η2-CuAl (space group C2/m) was studied in r²SCAN, where its magnetic moment equals 0.00 μB/atom.

Within the RPA on a reaction (on r2SCAN's orbitals, with some energies from r2SCAN+rVV10), ZrTaSe₄ (space group P2/m) (remark: from its rivals) is found to have a V_avg (RPA, vs. Li, lower cutoff 0.05 V) of 1.29 V.